Crystal  Case  Theory  Remark  Result
amorphous oxide with a metal composition of In:Ga:Zn = 3:1:2  O atom (bonded to 1 In and 2 Zn; 3.09 Å from the defect) at an O vacancy holding two H (charge +2; as one H on metal and a hydroxyl; the missing O was bonded to 2 In and 1 Ga; nearest metals In at 2.1 Å, In at 2.4 Å, Ga at 2.4 Å, Ga at 3.2 Å and Zn at 3.5 Å)  r2SCAN meta-GGA  such values missed their lab check; a learned potential made the glass  quadrupole coupling C_Q of ¹⁷O 3.02 MHz; field-gradient asymmetry η 0.55
amorphous HfO₂ with 6.7×10¹⁴ OH/cm²  inhibitor layer of trimethoxy(propyl)silane (bound by Si(nPr)(OMe)3 + H* → SiC5H13O2* + CH4O), cell footprint 1.19 nm²  ωB97M-V//r2SCAN+rVV10  r2SCAN+rVV10 missed its lab check on layers' densities and losses; one patch of a glass that a learned potential made  saturation coverage (until sites run out or further molecules gain over 0.6 eV less than the first) 2.5 molecules per nm²
ZrO₂ model cluster ZrF₃-OZr(OH)₃ at the second intermediate of its zirconium–oxygen bond cleavage by H₃PO₄ in aqueous medium  3 further explicit waters, etchant at 1 mol/L, a path on which the metal first binds the new group; at this point: with the bond whole and a new group other than water on the metal  ωB97M-V/SMD//B3LYP-D4  -  Zr-O Wiberg bond order (bond to the leaving group) 0.37; intrinsic atomic orbital charge on the central Zr 1.88 e; intrinsic atomic orbital charge on the leaving O -0.82 e
the reaction CH2C(N)CH2O* + O* → CH2C(N)CHO* + OH* on Cu(111)  -  RPBE//rev-vdW-DF2  -  activation barrier from the separately adsorbed reactants 0.95 eV
a-InGaO (In:Ga = 3:1)  O atom (bonded to 3 In; 3.25 Å from the defect) at an O vacancy (charge +2; the missing O was bonded to 2 In and 2 Ga; nearest metals In at 2.2 Å, Ga at 2.4 Å, In at 2.5 Å, Ga at 2.6 Å and Ga at 3.4 Å)  r2SCAN meta-GGA  such values missed their lab check; a learned potential made the glass; includes a lasting rearrangement of the glass  quadrupole coupling C_Q of ¹⁷O 3.91 MHz; field-gradient asymmetry η 0.64
bare C54-TiSi2(001)  tetrakis(dimethylamido)hafnium adsorbed on a full inhibitor layer of bis(dimethylamino)dimethylsilane (bound by SiMe2(NMe2)2 → SiC4H12N* + C2H6N*; 1.3 per nm²), less one molecule per cell,, 1.57 nm² cell  transition-state theory on optB88-vdW//r2SCAN+rVV10  not checked against measurements; the slab has a lower form; with estimated vibrations  Arrhenius activation energy of molecular desorption (250 °C) 3.08 eV; log10 of the rate constant of molecular desorption in s⁻¹ (150 °C) -12.7; log10 of the rate constant of molecular desorption in s⁻¹ (250 °C) -5.6; log10 of the rate constant of molecular desorption in s⁻¹ (350 °C) -0.9
NH₂/NH-terminated amorphous Si₃N₄ (4.3 NH₂/nm², 4.3 NH/nm²)  reaction [C4H10N]H* + Hf(NMe2)4 → [C4H10N]Hf(NMe2)3* + HNMe2 (Hf(NMe2)4 = tetrakis(dimethylamido)hafnium) at a full inhibitor layer of butylamine (bound by BuNH2 → C4H11N*; 1.7 per nm²), less one molecule per cell,, 1.16 nm² supercell, gas pressure 10 Pa  transition-state theory on ωB97M-V//r2SCAN+rVV10  not checked against measurements; its edge-sharing tetrahedra may be unusually reactive; one patch of a glass that a learned potential made; the slab has a lower form; with estimated vibrations  log10 of the rate constant of the reaction from the adsorbed state in s⁻¹ (250 °C) 2.4
gas-phase EI fragmentation pathway RuOI + e⁻ → RuO + I⁺ + 2e⁻  -  ωB97M-V//ωB97X-D3(BJ)  not checked against measurements; includes a large, rough spin-orbit shift; a ground state's spin is unsure  thermochemical threshold energy at 0 K 12.78 eV
fluorinated m-ZrO₂(-111), F areal density 18.0 × 10¹⁴ cm⁻²  reaction ZrCl* + F* + SiCl4(g) → ZrCl2* + SiFCl3(g) at a top Zr atom (originally bonded to already come out onto the surface, 6.4 Å from its site, and has 6 F), rebuilt surface, 1.33 nm² simulation cell  RPBE//r2SCAN+rVV10  not checked against measurements; the surface has many rebuilt forms, and lower ones may exist; the surface is metastable, as it has a lower form  reaction energy of the ligand's uptake -0.13 eV
AlN(0001) with its top Al layer fully capped by NH₂ and NH₃ in a 3:1 ratio  F atom (no bond to the surface; accepting 3 H bonds from N) of reacted hexafluorobutadiene (split into C4HF5 (with H from the slab, on N) and F (with no bond to the surface)), 1.00 nm⁻² coverage  r2SCAN ΔSCF on r2SCAN+rVV10 geometries  its lab check passed, but had no case like this; the slab has an unscreened polarization field; the slab's own field lowers the top's lines by roughly 0.55 eV against the substrate's; other products may be lower  core-level F 1s binding energy (from the vacuum level of the adsorbate-free surface, calibrated to one measured line) 686.31 eV
m-ZrO₂ (010) slab in vacuum (P21/c, 6 cation layers)  O → 2 F substitution, 2 per 27 Å² on each side  HSE06 on r2SCAN+rVV10 geometries  not checked against measurements; the k-mesh can miss a band edge  ionisation energy (mean of both faces) 9.95 eV; electron affinity (mean of both faces) 4.54 eV; calculated band gap (counting any surface states) 5.40 eV
clean amorphous InGaZnO₄  surface Zn atom (bonded to 3 O, and to O of the adsorbate; 1.6 Å below the adsorbate-free surface's top heavy atom) beside intact adsorbed MeOH, 0.86 nm⁻² coverage  r2SCAN on r2SCAN+rVV10 geometries  one small patch, and a learned potential made the glass  Bader charge of Zn (ground state) 1.31 e; Bader charge of Zn (with the core hole, counting its charge) 1.91 e